{"compound": "cubic Ta", "space_group": "Im3̄m", "system": "Mg replacing Ta at the peak of the γ-surface path for a 1/2[11̄1] displacement on (110)", "method": "PBEsol on r²SCAN geometries", "remark": "not checked against measurements", "segregation energy at the site closest to the fault plane (negative = bound) [eV]": -0.106}
{"compound": "cubic N1 Ti1", "space_group": "Fm3̄m", "system": "chlorine on a nitrogen site at a coherent twin boundary on (111) passing through the cation plane", "method": "RPBE on r²SCAN geometries", "remark": "not checked against measurements; the reference site may not be converged", "segregation energy at the site closest to the fault plane (negative = bound) [eV]": -0.102}
{"compound": "cubic Al3 Sc1", "space_group": "Pm3̄m", "system": "Ga substituting for Sc at the (111) coherent twin boundary, reflection twin", "method": "RPBE on rescaled r²SCAN geometries (VASP)", "remark": "not checked against measurements", "segregation energy at the site closest to the fault plane (negative = bound) [eV]": -0.092, "segregation energy at the lowest-energy site near the fault (negative = bound) [eV]": -0.159}
{"compound": "cubic Si", "space_group": "Fd3̄m", "system": "Pb_Si at the ESF on the (111) plane, in the q = 0 charge state", "method": "r²SCAN (VASP)", "remark": "not checked against measurements", "segregation energy at the site closest to the fault plane (negative = bound) [eV]": -0.007, "segregation energy at the lowest-energy site near the fault (negative = bound) [eV]": -0.076, "change in fault energy per 1% of sites, estimated for a dilute random solid solution [mJ/m²]": -1.2}
{"compound": "cubic Cd1 Te1", "space_group": "F4̄3m", "system": "interstitial He atom at an intrinsic stacking fault (ISF) on (111), in the q = 0 charge state", "method": "DFT-r2SCAN", "remark": "not checked against measurements", "minimum segregation energy over the fault sites (E_seg < 0 when bound) [eV]": -0.075}
{"compound": "Zr", "space_group": "P63/mmc", "system": "Sc on Zr's site at the I2 stacking fault on (0001)", "method": "PBEsol on r²SCAN geometries", "remark": "not checked against measurements", "segregation energy at the site closest to the fault plane (negative = bound) [eV]": 0.097, "segregation energy at the lowest-energy site near the fault (negative = bound) [eV]": 0.020}
{"compound": "cubic Al1 Ni1", "space_group": "Pm3̄m", "system": "Mo substituting for Al at the (112) antiphase boundary, displacement vector 1/2[111̄]", "method": "PBEsol on r²SCAN geometries", "remark": "not checked against measurements", "segregation energy at the site closest to the fault plane (negative = bound) [eV]": -0.678}
{"compound": "Al", "space_group": "Fm-3m", "system": "La on Al's site at the top of the slip by 1/6[11-2] on (111)", "method": "PBEsol on r²SCAN geometries", "remark": "not checked against measurements", "segregation energy at the site closest to the fault plane (negative = bound) [eV]": -0.480}
{"compound": "C in place of one Ir atom 0.8 Å below the Si-terminated IrSi(011) surface", "system": "axes b < a < c, C relaxes off the site", "method": "BEEF-vdW on rescaled rev-vdW-DF2 geometries", "remark": "the same calculation in rev-vdW-DF2 missed its lab check on pure metals; reference state: a whole plane shifted sideways, so it may depend on the slab's size", "segregation energy E_seg with respect to the same type of site at a depth of 3.5 Å (negative if this site is favoured) [eV]": -0.17}
{"compound": "cubic As1 In1", "space_group": "F4̄3m", "system": "Se substituting for As at the (110) antiphase boundary, after a lateral shift from the ideal structure, charge state +1", "method": "PBEsol on r²SCAN geometries", "remark": "not checked against measurements", "segregation energy at the site closest to the fault plane (negative = bound) [eV]": 0.414, "segregation energy at the lowest-energy site near the fault (negative = bound) [eV]": -0.040}
{"compound": "Ru", "space_group": "P63/mmc", "system": "Pt on Ru's site at the I2 stacking fault on (0001)", "method": "RPBE on r²SCAN geometries", "remark": "not checked against measurements", "segregation energy at the site closest to the fault plane (negative = bound) [eV]": -0.326}
{"compound": "Br in place of one Si atom in the top plane of the Si-terminated MnP-type RhSi(011) surface", "system": "cell edges b₀ < a₀ < c₀", "method": "rev-vdW-DF2", "remark": "this method missed its lab check on pure metals; reference state: a whole plane shifted sideways, so it may depend on the slab's size", "segregation energy E_seg with respect to the same type of site at a depth of 4.2 Å (negative if this site is favoured) [eV]": -2.88}
{"compound": "hexagonal O1 Zn1", "space_group": "P6₃mc", "system": "substitutional Se on the O site at the (101̄0) IDB*, in the q = 0 charge state", "method": "DFT-r2SCAN", "remark": "not checked against measurements", "segregation energy at the site closest to the fault plane (negative = bound) [eV]": 0.049, "segregation energy at the lowest-energy site near the fault (negative = bound) [eV]": -0.012}
{"compound": "Ga substituting for one Mo atom at a depth of 1.4 Å in Mo(100)", "method": "r²SCAN+rVV10 on rescaled rev-vdW-DF2 geometries", "remark": "the same calculation in rev-vdW-DF2 missed its lab check on pure metals; reference state: run without spin, though it may be magnetic", "segregation energy E_seg with respect to the same type of site at a depth of 4.6 Å (negative if this site is favoured) [eV]": 0.10}
{"compound": "cubic Ga1 P1", "space_group": "F4̄3m", "system": "substitutional Sb on the Ga site at the (111) intrinsic stacking fault, in the q = 0 charge state", "method": "HSE06 on r²SCAN geometries (VASP)", "remark": "not checked against measurements", "segregation energy at the site closest to the fault plane (negative = bound) [eV]": -0.264}
{"compound": "W in place of one Si atom 0.4 Å below the Sc-terminated ScSi(010) surface", "system": "axes c < a < b", "method": "r²SCAN+rVV10 on rescaled rev-vdW-DF2 geometries", "remark": "the same calculation in rev-vdW-DF2 missed its lab check on pure metals; reference state: run without spin, though it may be magnetic", "segregation energy E_seg with respect to the same type of site at a depth of 5.4 Å (negative if this site is favoured) [eV]": -0.15}
{"compound": "cubic Al1 As1", "space_group": "F4̄3m", "system": "substitutional Sn on the As site at the (111) intrinsic stacking fault, in the q = -1 charge state", "method": "PBEsol on r²SCAN geometries", "remark": "not checked against measurements", "dopant segregation energy at the site closest to the fault plane, taken from the side of the polar fault with the lower dopant energy, negative values meaning segregation is favored [eV]": -0.004, "dopant segregation energy at the most favorable site near the fault, taken from the side of the polar fault with the lower dopant energy, negative values meaning segregation is favored [eV]": -0.011}
{"compound": "cubic Al1 Ru1", "space_group": "Pm3̄m", "system": "Co substituting for Al at the (110) antiphase boundary, fault vector 1/2[11̄1], slid laterally off the ideal configuration", "method": "DFT-r2SCAN", "remark": "not checked against measurements; this method probably overstates the magnetism", "segregation energy at the site closest to the fault plane (negative = bound) [eV]": -0.109}
{"compound": "cubic Al1 Ir1", "space_group": "Pm3̄m", "system": "Co substituting for Ir at the (110) antiphase boundary, fault vector 1/2[11̄1], slid laterally off the ideal configuration", "method": "RPBE on r²SCAN geometries", "remark": "not checked against measurements; the reference site may not be converged; this method finds another magnetic state", "segregation energy at the site closest to the fault plane (negative = bound) [eV]": 0.205, "segregation energy at the lowest-energy site near the fault (negative = bound) [eV]": 0.190}
{"compound": "hexagonal Al1 N1", "space_group": "P6₃mc", "system": "helium interstitial at the I2 intrinsic stacking fault on the (0001) plane, in the q = 0 charge state", "method": "PBEsol on r²SCAN geometries", "remark": "not checked against measurements", "minimum segregation energy over the fault sites (E_seg < 0 when bound) [eV]": 0.320, "segregation energy at the lowest-energy site near the fault (negative = bound) [eV]": -0.005}
{"compound": "cubic Te1 Zn1", "space_group": "F4̄3m", "system": "Be substituting for Zn at the (111) coherent twin boundary, rotational twin, charge state 0", "method": "HSE06 on r²SCAN geometries", "remark": "not checked against measurements", "segregation energy at the site closest to the fault plane (negative = bound) [eV]": 0.016, "segregation energy at the lowest-energy site near the fault (negative = bound) [eV]": -0.001}
{"compound": "O incorporated at one Si lattice site in the surface plane of NiSi(111) with mixed Ni–Si termination", "system": "b < a < c setting, O relaxes off-site", "method": "rev-vdW-DF2", "remark": "this method missed its lab check on pure metals; reference state: a whole plane shifted sideways, so it may depend on the slab's size", "segregation energy E_seg with respect to the same type of site at a depth of 4.9 Å (negative if this site is favoured) [eV]": -2.56}
{"compound": "hexagonal C1 Si1", "space_group": "P6₃mc", "system": "Cu_i at the (0001) quadruple Shockley-type stacking fault (4,4), 4H stacking, Zhdanov indices ordered towards the Si face, total charge +1 e", "method": "PBEsol on rescaled r²SCAN geometries (VASP)", "remark": "not checked against measurements; uncertain by about 0.01 eV from the potential step across the fault", "ΔE_seg (most stable site in or adjacent to the polar fault vs. the side where the guest is lower in energy, < 0 if bound) [eV]": 0.046}
{"compound": "Ag in place of one Ru atom 2.2 Å below the Ru/Si-terminated CsCl-type RuSi(110) surface", "method": "RPBE on rescaled rev-vdW-DF2 geometries", "remark": "the same calculation in rev-vdW-DF2 missed its lab check on pure metals; reference state: run without spin, though it may be magnetic", "segregation energy E_seg with respect to the same type of site at a depth of 4.2 Å (negative if this site is favoured) [eV]": -0.60}
{"compound": "hexagonal In1 N1", "space_group": "P6₃mc", "system": "substitutional Si on the In site at the (101̄0) IDB*, in the q = +1 charge state", "method": "PBEsol on r²SCAN geometries", "remark": "not checked against measurements", "segregation energy at the site closest to the fault plane (negative = bound) [eV]": -0.044, "segregation energy at the lowest-energy site near the fault (negative = bound) [eV]": -0.209}
{"compound": "cubic Ir", "space_group": "Fm3̄m", "system": "interstitial N atom at a coherent twin interface on the (111) plane", "method": "PBEsol on r²SCAN geometries", "remark": "not checked against measurements", "minimum segregation energy over the fault sites (E_seg < 0 when bound) [eV]": -0.021}
{"compound": "hexagonal Ga1 N1", "space_group": "P6₃mc", "system": "Zn_Ga at the (112̄0) prismatic stacking fault, fault vector 1/2[11̄01], defect charge q = -1", "method": "DFT-r2SCAN", "remark": "not checked against measurements", "segregation energy at the site closest to the fault plane (negative = bound) [eV]": -0.142}
{"compound": "Cu", "space_group": "Fm-3m", "system": "Si on Cu's site at the top of the slip by 1/2[1-10] on (110)", "method": "RPBE on r²SCAN geometries", "remark": "not checked against measurements", "segregation energy at the site closest to the fault plane (negative = bound) [eV]": -0.243}
{"compound": "cubic In1 P1", "space_group": "F4̄3m", "system": "substitutional Mg on the In site at the (111) intrinsic stacking fault, in the q = -1 charge state", "method": "r²SCAN (VASP)", "remark": "not checked against measurements; uncertain by about 0.005 eV from the potential step across the fault", "dopant segregation energy at the site closest to the fault plane, taken from the side of the polar fault with the lower dopant energy, negative values meaning segregation is favored [eV]": 0.012, "dopant segregation energy at the most favorable site near the fault, taken from the side of the polar fault with the lower dopant energy, negative values meaning segregation is favored [eV]": -0.002}
{"compound": "cubic Ga1 Sb1", "space_group": "F4̄3m", "system": "substitutional In on the Ga site at the (111) intrinsic stacking fault, in the q = 0 charge state", "method": "HSE06 on r²SCAN geometries", "remark": "not checked against measurements", "segregation energy at the site closest to the fault plane (negative = bound) [eV]": -0.028}
{"compound": "Ni-terminated δ-Ni₂Si(100) with Cu substituted for one Si atom 3.1 Å below the surface", "system": "cell edges b₀ < a₀ < c₀", "method": "BEEF-vdW on rescaled rev-vdW-DF2 geometries", "remark": "the same calculation in rev-vdW-DF2 missed its lab check on pure metals", "segregation energy E_seg with respect to the same type of site at a depth of 3.5 Å (negative if this site is favoured) [eV]": 0.16}
{"compound": "cubic As1 Ga1", "space_group": "F4̄3m", "system": "Cd_Ga at the ESF on the (111) plane, in the q = -1 charge state", "method": "PBEsol on rescaled r²SCAN geometries (VASP)", "remark": "not checked against measurements; uncertain by about 0.005 eV from the potential step across the fault", "dopant segregation energy at the site closest to the fault plane, taken from the side of the polar fault with the lower dopant energy, negative values meaning segregation is favored [eV]": 0.006, "dopant segregation energy at the most favorable site near the fault, taken from the side of the polar fault with the lower dopant energy, negative values meaning segregation is favored [eV]": -0.017}